{"compound": "baddeleyite-type HfO2", "system": "nearest-neighbor Nb_Hf–V_O pair, charge 0, spin 1/2, on the O site with 4 Hf at a mean 2.20 Å, about C1 symmetry, nucleus: Nb with 6 O at 2.04 to 2.24 Å, part of the defect and with the most spin", "method": "HSE06", "remark": "transition-metal guests' couplings missed their lab check; the orbital term is left out, and may be large", "axial ⁹³Nb hyperfine coupling b (A∥ = a + 2b) [MHz]": -92.5}
{"compound": "monoclinic ZrO2", "space_group": "P2_1/c", "system": "nearest-neighbor Nb_Zr–Y_Zr pair, charge -1, spin 1/2, about C1 symmetry, nucleus: Nb with 7 O at 2.01 to 2.28 Å, part of the defect and with the most spin", "method": "DD-PBE0 on HSE06 geometries", "remark": "transition-metal guests' couplings missed their lab check; the orbital term is left out, and may be large", "axial ⁹³Nb hyperfine coupling b (A∥ = a + 2b) [MHz]": 92.3}